Computed values

* IrSnSe4 [C2/m]: HSE06+D3(BJ) (remark: doubtful: it includes the strain energy of another functional's geometry) heat of formation -0.38 eV/atom
* Ti2Pd2Ni2InAl [P-4m2]: HSEsol electronic DOS in a window of about ±0.4 eV centered on the Fermi energy 0.541 states/eV per atom
* HfTiZnGa [I-4m2], (100) surface, 6.2 Å film: r²SCAN+SOC surface formation energy 1.77 J/m^2
* Y3CuO6 [P-1], substitutional Sc impurity at the Y site (6-fold site), 1 in 9: PBEsol energy of substitution 0.22 eV
* GaSi2P [I-42d]: HSE06 C44 74.97 GPa, polycrystalline Poisson's ratio ν (Hill average) 0.215, empirical-model Hv 9.343 GPa, longitudinal sound speed in the polycrystalline material 7.232 km s⁻¹, polycrystalline transverse sound velocity 4.358 km s⁻¹, elastic-constant Debye temperature TD 528.7 K
* Ba2InTe4 [P21/m], substitutional Y impurity at the Ba site (11-fold site), 1 in 8: r²SCAN+SOC (remark: doubtful: it includes the strain energy of another functional's geometry) energy of substitution 1.22 eV
* NaAg5As2S8 [Pm]: r2SCAN crystallographic density Dx 4.364 g/cm^3, nearest-neighbor distance averaged over all atoms 2.325 Å, unit cell dimension a 6.578 Å, cell length b 8.026 Å, c-axis lattice parameter 6.982 Å, β (conventional cell) 90.97 °
* SrTe2 (100) [I4/mcm], 10.4 Å film: r2SCAN electron affinity 3.69 eV
* CaBiS2Br (100) [C2/m], 13.2 Å film: HSE06 valence band maximum below the vacuum level 6.12 eV
* BaZnSe2 [Pnma]: HSE06 theoretical direct gap Eg,dir 2.922 eV
* MgY2ZnCd3 [Cm]: PET-MAD-S 1.6 (machine-learned potential) isotropic shear modulus μ (Hill approximation) 25.17 GPa, E_VRH 65.98 GPa, highest Γ-point phonon frequency of the simulation cell 266.8 cm⁻¹, excess enthalpy over a mechanical mixture of C2/m MgY2Zn4 and C2/m MgY2Cd4 12.74 meV atom⁻¹, polycrystalline Poisson's ratio ν (Hill average) 0.311, longitudinal sound speed in the polycrystalline material 3.844 km s⁻¹
* K2Ag2ZrS4 [C2], neutral Zr-on-Ag antisite (site 1 of 2), 36-atom cell, from the pure elements: r2SCAN (remark: doubtful: it includes the strain energy of another functional's geometry) E_form -0.18 eV
* In2AlN2P (010) [Imm2], 10.0 Å film: PBEsol nearest-neighbor distance averaged over all atoms 2.165 Å, slab thickness between the outermost nuclei 8.411 Å, minimum nearest-neighbour distance 1.911 Å
* Mg2GaGe [P21/m], (010) surface, 4.0 Å film: r2SCAN surface formation energy 0.70 J/m^2
* Ti5MnIr6 [Immm], neutral Mn-on-Ir antisite (13-fold site), 24-atom cell, from the pure elements: r2SCAN (remark: doubtful: it includes the strain energy of another functional's geometry) E_form 1.69 eV
* MnCo2Al3 [P4/mmm]: HSE12s theoretical energy gap 0.00 eV
* body-centered tetragonal In, As substitutional, 1 in 32: SevenNet-l3i5 (machine-learned potential) energy of substitution 0.22 eV
* Ca3Mg2Al [P4/mmm]: r2SCAN heat of formation -0.12 eV/atom
* Ca3Ga2P4 [C2/c]: r²SCAN+D3(BJ) average electron effective mass 0.42 mₑ
* HfAu4 [Fmmm]: r2SCAN unit cell dimension a 5.026 Å, cell length b 5.028 Å, c-axis lattice parameter 14.38 Å, crystallographic density Dx 17.67 g/cm^3, nearest-neighbor distance averaged over all atoms 2.856 Å, average distance from Au to its 10 nearest neighbors 2.893 Å
* La2ZnIrO6 [P21/c], (010) surface, 5.7 Å film: vdW-DF-C09 valence band maximum below the vacuum level 4.39 eV
* Pt3Cu5 [Cmmm], neutral Cu-on-Pt antisite (next to 8 Cu and 4 Pt), 32-atom cell, Pt-rich: PET-OMAD-S (machine-learned potential) E_form 0.10 eV
* Bi3SbTe6 (010) [P21/m], 4.3 Å film: HSE06 (remark: doubtful: it includes the strain energy of another functional's geometry) surface formation energy 0.15 J/m^2
* Cu8GaAl2 [P-1], (100) surface, 3.5 Å film: PBEsol work function 4.40 eV
* Hf4Pt4Zn3Cd [P-1]: r2SCAN electronic DOS in a window of about ±0.4 eV centered on the Fermi energy 0.374 states/eV per atom, excess enthalpy over a mechanical mixture of Cmcm HfPtZn and Cmcm HfPtCd 8.959 meV atom⁻¹
* NiTi [Pnma]: v2-sregTM electronic DOS in a window of about ±0.2 eV centered on the Fermi energy 0.903 states/eV per atom
* BaSrSn2Se4 [P2/m], substitutional P impurity at the Se site (next to 1 Ba, 3 Sn and 2 Sr), 1 in 16: HSE06 theoretical widest gap in the density of states around EF 1.253 eV, theoretical gap between the highest occupied and lowest unoccupied levels 0.000 eV
* HfNi2Si2 [I4/mmm], substitutional Mn impurity at the Ni site, 1 in 10: HSE06 energy of substitution 2.30 eV
* YInSe3 [P3m1]: N12-SX average electron effective mass 0.19 mₑ
* Mg3TiCo4 [P4/mmm]: optB88-vdW theoretical energy gap 0.00 eV
* RhPt4Al5 [P4/m], neutral Al vacancy defect (8-fold site), 30-atom cell: HSE06 electronic DOS in a window of about ±0.4 eV centered on the Fermi energy 0.338 states/eV per atom
* Au6Cu5In [P2/m]: r2SCAN electronic DOS in a window of about ±0.4 eV centered on the Fermi energy 0.284 states/eV per atom